Compound  Symmetry  Case  Method  Remark  Result
elementary step Ir(CH2CHCH2)(CO)3* → Ir(CH2CCH2)(CO)3* + H* on H-covered Ir(211) with 5.5 preadsorbed H atoms per nm²  -  surface cell area 1.82 nm²  harmonic transition-state theory on r²SCAN+rVV10//rev-vdW-DF2  the same calculation in rev-vdW-DF2 missed its lab check on clean surfaces' barriers; may be too fast, as any rise to the separated fragments isn't counted  log10 of the reactive uptake coefficient at 300 °C, excluding site blocking by the layer 0.0
GaN  -  Sc(Ga)-Fe(Ga) complex, charge 0, spin 5/2, about C1 symmetry, nucleus: Ga with 4 N at 1.94 to 1.95 Å, 3.21 Å from the atom with the most spin  DD-PBE0 on HSE06 geometries  -  Voronoi atomic spin population ρ 0.010 electrons
ordered Hf0.5Zr0.5O2  Pc  H(i)-Mg(Hf) complex, net spin moment: 1 μB for charge 0, 0 μB for charge -1, metastable defect configuration for charge 0  HISS  one charge is never the lowest (negative U); the host itself traps this carrier about as well; this method missed its lab check  trap level Et − Ev (0/−) 1.15 eV; trap depth Ec − Et (0/−) 5.35 eV
second intermediate in the aqueous cleavage of the Si-Si bond of Si(OH)3-Si(SiH3)2GeH3 (a cluster model of SiGe) by OH⁻  -  3 further explicit waters, etchant at 1 mol/L, associative path; at this point: with the bond broken and a new group on the center  ωB97M-V/SMD//B3LYP-D4  -  IAO partial charge of the central Si 1.94 e; charge of the departing Si atom in the intrinsic atomic orbital basis -0.51 e
outward diffusion of H at the Mo(110) surface  -  the most weakly bound atom of an adsorbed layer of 10.7 H atoms/nm² (6 per cell), with the others left on the surface, from its most stable site up to 2.15 Å deep to that on the surface, no tunneling  r²SCAN+rVV10 + harmonic transition-state theory on rescaled rev-vdW-DF2 geometries and vibrations  not checked against measurements; rough, as the saddle is mainly a motion of other atoms; the saddle leads to a state with another adatom moved  lg(k/s⁻¹) at 200 °C 13.0; lg(k/s⁻¹) at 300 °C 13.1; lg(k/s⁻¹) at 400 °C 13.1
amorphous InGaZnO4 generated with a cooling rate of 3 K/ps  -  O atom (neighbours In at 2.03 Å (which has 5 O), In at 2.13 Å (5 O), In at 2.20 Å (6 O); 2.76 Å from the defect) at an O vacancy (charge +2; the missing O was bonded to 1 In and 1 Ga; nearest metals In at 2.3 Å, Zn at 2.9 Å, Ga at 3.1 Å, In at 3.2 Å and In at 3.3 Å)  LAK ΔSCF on r²SCAN geometries  not checked against measurements; a learned potential made the glass; includes a lasting rearrangement of the glass; without the cell's charged background, about 0.2 eV higher per unit of positive charge  core-electron binding energy shift ΔCEBE of O 1s from the O mean in the defect-free film -0.13 eV
amorphous HfO2 bearing 6.7 OH groups per square nanometer  -  C atom (in C5HF6O2; bonded to O and 2 C; one of 2 alike) of reacted hexafluoroacetylacetone (enol) (split into C5HF6O2 (on Hf) and H (on O)), θ = 0.84 nm⁻²  r²SCAN ΔSCF on r²SCAN+rVV10 geometries  not checked against measurements; one small patch, and a learned potential made the glass; other products may be lower  initial-state part of the C 1s shift (relative to C bonded to O and 2 C in gaseous Hhfac, a mean over 2 such atoms) -1.04 eV
Al3Ru2  I4/mmm  isolated 1.09 nm thick (110) slab, conduction along [1-1-1] at 300 K, 5 atomic planes thick  RPBE on rescaled r²SCAN geometries  not checked against measurements  ballistic conductance divided by width (Gb/W) 5.43 G₀/nm; Sharvin conductance per unit cross section GSh/A 0.382 ×10¹⁵ S/m²; per-area ballistic conductance ratio (G/A)/(G/A)_bulk 1.19; σ/σ_bulk in the constant relaxation time approximation with τ = τ_bulk 0.903
Rh in place of one W atom 4.4 Å below the W(110) surface  -  -  BEEF-vdW on rescaled rev-vdW-DF2 geometries  the same calculation in rev-vdW-DF2 missed its lab check on pure metals  substitution energy E_sub (Rh on the W site, elemental solid reference states) 0.85 eV
WBr4I···AlBrI2 product complex formed by gas-phase ligand exchange between WBr5 and AlI3  -  doublet state  ωB97X-D3(BJ)  -  d(Al–Br) for the bond formed by the reaction 2.38 Å; Mayer bond order of the Al–Br bond formed in the reaction 0.75
gaseous Ni(CO)(N2)  -  name: carbonyl(dinitrogen)nickel  binary-encounter-Bethe (BEB) theory on G0W0 levels//ωB97X-D3(BJ)  not checked against measurements  total electron-impact ionization cross section at 50 eV 9.61 Å²; total electron-impact ionization cross section at 70 eV 10.7 Å²; total electron-impact ionization cross section at 100 eV 11.2 Å²; total electron-impact ionization cross section at 200 eV 10.1 Å²; total electron-impact ionization cross section at 500 eV 6.82 Å²; total electron-impact ionization cross section at 1000 eV 4.41 Å²
baddeleyite (ZrO2)  -  Ta(Zr)-La(Zr) complex, charge -1, spin 1/2, about C1 symmetry, nucleus: Zr with 7 O at 2.02 to 2.29 Å, 3.96 Å from the atom with the most spin  PBEsol on HSE06 geometries  hardly checked against measurements for such a metal; the isotropic part lacks core polarization  ⁹¹Zr anisotropic hyperfine coupling constant b (A∥ = a + 2b) 1.61 MHz
aqueous equilibrium [Cu(CN)(H2O)3] + CN⁻ ⇌ [Cu(CN)2(H2O)]⁻ + 2 H2O  -  ligand, in any protonation state: cyanide  DLPNO-CCSD(T)/CBS//B3LYP-D4 plus ωB97M-V/SMD solvation with no outer waters  the same calculation in ωB97M-V/SMD missed its lab check; the method's mean absolute error on like measurements is 9.5 log units  base-10 logarithm of the binding constant K at 25 °C 18.1
amorphous ternary oxide containing indium and zinc in a mole ratio of 2 to 1  -  O atom (bonded to 3 In at 2.06 to 2.13 Å), defect-free quenched configuration #3  r²SCAN with semicore states  such values missed their lab check; a learned potential made the glass  electric quadrupole coupling constant C_Q of the O-17 nucleus 5.53 MHz
the reaction CH3CH(CH3)OH* → CH3CH(CH3)O* + H* on Ru(0001) precovered with 2.9 PF3 per nm²  -  1.02 nm² cell  r²SCAN+rVV10//rev-vdW-DF2  the same calculation in rev-vdW-DF2 missed its lab check on clean surfaces' barriers  forward activation barrier from the adsorbed reactant 0.83 eV; coverage-induced shift of the transition-state energy from its clean-surface value, both relative to the gas phase -0.05 eV
a-In–Ga–Zn–O with cation ratio In:Ga:Zn = 1:1:4  -  Ga atom (bonded to 5 O at 1.87 to 2.15 Å), defect-free quenched configuration #6  r²SCAN with semicore states  such values missed their lab check; a learned potential made the glass  ⁷¹Ga quadrupolar coupling constant C_Q 12.1 MHz
TaC  Fm-3m  isolated 2.9 nm thick (100) slab, 13-layer slab at 300 K, current in the [011] direction, from site projections within atomic spheres  DFT-r2SCAN  -  ballistic conductance projected onto layer 1 from the top (Ta + C), normalized to the total 7.4 %; ballistic conductance projected onto layer 2 from the top (Ta + C), normalized to the total 8.7 %; ballistic conductance projected onto layer 3 from the top (Ta + C), normalized to the total 7.5 %; ballistic conductance projected onto layer 4 from the top (Ta + C), normalized to the total 7.1 %; ballistic conductance projected onto layer 5 from the top (Ta + C), normalized to the total 7.9 %; ballistic conductance projected onto layer 6 from the top (Ta + C), normalized to the total 7.7 %
short-circuited Ir/o-Hf0.5Zr0.5O2/Ir heterostructure (polar Pca2_1 phase, all layers (111)-oriented)  -  6 cation planes thick, ordered alloy, fcc Ir strained to fit the film, abrupt single-domain model, polarization counted from cubic fluorite, with 1/2 O added for each outermost cation at its top interface, at the bottom electrode  PBEsol with a finer k-mesh on r²SCAN+rVV10 geometries  the same calculation in r2SCAN+rVV10 missed its lab check; includes any change in the interface's bonding  switching-induced shift of the electron injection barrier (P away from minus toward the electrode) -0.10 eV
gas-phase protolysis MgCp2 + HCOOH → Mg(HCOO)Cp + CpH  -  -  transition-state theory with Eckart tunneling on PBE0-D3(BJ)//ωB97X-D3(BJ)  the same calculation in ωB97M-V missed its lab check on rates; overstated, as the saddle lies below the reactants  log10 of the bimolecular rate constant in cm³/(molecule·s) at 100 °C (high-pressure limit) -10.4; log10 of the bimolecular rate constant in cm³/(molecule·s) at 200 °C (high-pressure limit) -11.2; log10 of the bimolecular rate constant in cm³/(molecule·s) at 300 °C (high-pressure limit) -11.7; log10 of the bimolecular rate constant in cm³/(molecule·s) at 400 °C (high-pressure limit) -12.0
reaction Ni(CH2CHCH2)(Cp)* → Ni(cyclo[CCHCHCHCH])(CH2CHCH2)* + H* on Ni/Si-terminated NiSi(111) precovered with 3.5 CH3 per nm²  -  surface cell area 1.16 nm²  RPBE//rev-vdW-DF2  the barrier may be far too high, as the path may not begin at the reactant's lowest pose; the layer rearranges into a higher form than its reference, and a lower one may exist  ETS − E(gas-phase reactant) 2.05 eV
amorphous In2O3  -  In atom (bonded to 5 O; to 6 O without the defect; 2.25 Å from the defect) at an O vacancy (charge +2; the missing O was bonded to 3 In; nearest metals In at 2.3 Å, In at 2.3 Å, In at 2.6 Å, In at 3.0 Å and In at 3.5 Å)  LAK on r²SCAN geometries  such values missed their lab check, which had only other elements; a learned potential made the glass; includes a lasting rearrangement of the glass  ¹¹⁵In quadrupolar coupling constant C_Q 308 MHz
dimerized Ge(100)-(2×1) with one terminal Ge-F bond per dimer atom  -  etch step (*Ge)2GeF2 + HCl(g) → (*Ge)GeClF2 + *GeH (HCl breaking the Ge-Ge back bond; once the site has reacted with 1 F2), 1.28 nm² surface cell  r²SCAN+rVV10  -  bond length d_Ge–Cl in the product for the bond formed in the reaction 2.11 Å; bond length d_Ge–H in the product for the bond formed in the reaction 1.54 Å
Ca adatom on free-standing 1H-WS2 monolayer with a WS_6 vacancy, one W removed with all six nearest S  -  saddle-point geometry for through-sheet diffusion  r²SCAN+rVV10  -  normal distance to the central plane of the 2D layer 0.00 Å; electrons lost by Ca according to Bader charge analysis 1.35 e; local magnetic moment on the Ca atom from Hirshfeld partitioning 0.23 μB; total spin moment of the cell 4 μB; nearest-neighbour Ca–W distance 3.08 Å; E_def of the sheet 0.09 eV
alpha-quartz SiO2  P3221  V(Si)-Zr(Si) complex, μ_tot(q = 0) = 0 μB, μ_tot(q = -1) = 1 μB  HISS + one-dimensional multiphonon theory with HSE06 coupling  a lower electronic state was found; the carrier changes its orbital on the way; one vibration describes it poorly; near or past the s-wave limit, so it only shows fast capture; such values missed their lab check badly, and real capture can be far faster  direct nonradiative multiphonon hole capture cross section at room temperature, initial charge state -1 7e-12 cm²
a single Sb adatom on Cu(100)  -  unreacted with the surface  r²SCAN+rVV10  this method missed its lab check  single-atom adsorption strength relative to the gas-phase atom (higher = more strongly bound) 3.82 eV
Pt2Al3  P-3m1  free-standing 0.85 nm thick (01-12) film, 12 atomic layers, 300 K, current along [01-1-1]  RPBE on rescaled r²SCAN geometries  not checked against measurements  ballistic conductance divided by width (Gb/W) 3.81 G₀/nm; Sharvin conductance per unit cross section GSh/A 0.344 ×10¹⁵ S/m²; per-area ballistic conductance ratio (G/A)/(G/A)_bulk 0.792; σ/σ_bulk in the constant relaxation time approximation with τ = τ_bulk 0.413
one scandium atom on an unsupported, defect-free monolayer of GaSe  -  -  rev-vdW-DF2 on r²SCAN+rVV10 geometries  the same calculation in r2SCAN+rVV10 missed its lab check; may not be converged  energy at the penetration transition state, referenced to the free atom -1.65 eV
NH2/NH-terminated β-Si3N4(0001) (6.0 NH2 nm⁻², 6.0 NH nm⁻²)  -  band of the bend of CH bonded to two C (mixed with the C-C stretch of CH bonded to two C; the 4th highest in wavenumber of 9 such; one mode per cell) at the reacting site after the step N-H* + SiPh(OMe)3 → N-SiPh(OMe)2* + MeOH, cell area 1.5 nm²  DFT-PBEsol  such values missed their lab check in r2SCAN+rVV10; the product may have lower forms  harmonic vibrational frequency 1065 1/cm
gas-phase protolysis SiH(N(CH3)2)3 + CH3OH → SiH(N(CH3)2)2(OCH3) + HN(CH3)2  -  -  ωB97X-D3(BJ)  -  distance between the newly bonded Si and O atoms in the first product 1.65 Å; Mayer bond order of the first product's new silicon–oxygen bond 1.15; q_Si (Hirshfeld, product 1) 0.44 e; length of the new hydrogen–nitrogen bond in the second reaction product 1.01 Å; Mayer bond order of the new H-N bond in the second product 0.98
N vacancy near the SiO2/Al0.25Ga0.75N interface, polar faces of Al0.25Ga0.75N  -  3.2 Å into Al0.25Ga0.75N from interface 2, N-face Al0.25Ga0.75N (000-1) / SiO2, mixed 2 Al, 2 Ga coordination  DFT-HSE06  one site in one model; includes a wider rearrangement of the stack; not converged with the cell's size; this method missed its lab check; includes rebonding  defect transition level above the valence band of Al0.25Ga0.75N for charge 0 → -1, without lattice relaxation after the transition 4.57 eV; Franck-Condon relaxation energy in charge state -1 after the vertical transition from 0 0.93 eV; defect transition level above the valence band of Al0.25Ga0.75N for charge -1 → 0, without lattice relaxation after the transition 2.55 eV; Franck-Condon relaxation energy in charge state 0 after the vertical transition from -1 1.09 eV; 1D configuration coordinate offset ΔQ, charge states 0/-1 15.5 amu^½ Å
WF6 adsorbed on bare tetragonal SrTiO3(001) with TiO2 termination  -  coverage 0.83 × 10¹⁴ cm⁻², molecular state  ωB97M-V//r²SCAN+rVV10  not checked against measurements; the real surface's reconstruction is left out; at best metastable, as a reacted form is lower in r2SCAN+rVV10  adsorption energy (negative if bound) -2.63 eV
otherwise clean (110)-oriented InP surface  -  reaction AsH3(g) + Cl* → AsH2* + HCl(g) (exchange with a surface group; the molecule's H atom bonds to the surface group's Cl atom, and the rest of the molecule stays on the surface) at a surface In atom, H on an adjacent P, 1.47 nm² surface cell  r²SCAN+rVV10  the saddle may be that of another motion  d(H–Cl) at the TS (bond formed) 1.29 Å; transition-state interatomic distance of the As–H bond broken in the reaction 3.57 Å; transition-state interatomic distance of the In–Cl bond broken in the reaction 2.92 Å; minimum possible magnitude of the imaginary frequency at the saddle point 26 1/cm